[r2SCAN] Pt8Al2Ge [C2/m]: Drude plasma frequency = 3.59 eV, √⟨v_F²⟩ = 4.56 ×10⁵ m/s, λ × ρ_0 = 19.0 ×10⁻¹⁶ Ω m², min. plasma freq. = 2.92 eV, maximum Drude plasma frequency = 3.89 eV, ρλ product along the best axis = 16.0 ×10⁻¹⁶ Ω m²
[r2SCAN] Y3Sn4 [Cmcm], Mössbauer signal from 119Sn nuclei: average isomer shift relative to CaSnO3 or SnO2 = 2.04 mm/s
[r2SCAN] Sc2FeRh [P4/mmm]: electric field gradient (EFG) V_zz at rhodium nuclei = 1.39 ×10²¹ V/m², asymmetry parameter of the electric field gradient at Rh = 0.00
[r2SCAN] Tb2MnGa6 [Fm-3m]: electronic DOS at the Fermi energy = 0.24 per eV per atom